Simulation summary

[r2SCAN+rVV10] clean ruthenium (0001) surface, reaction Ru(dmpd)2 → C14H21Ru* + H* (by C-H scission; Ru(dmpd)2 = bis(2,4-dimethylpentadienyl)ruthenium) at a full inhibitor layer of aniline (bound by aniline → C6H6N* + ½ H2; 1.9 per nm²), less one molecule per cell,, supercell area of 1.57 nm²: qB(reacting Ru, TS) from Bader charge analysis = 0.10 e, qB(reacting C, TS) from Bader charge analysis = -0.31 e, qB(reacting H, TS) from Bader charge analysis = -0.06 e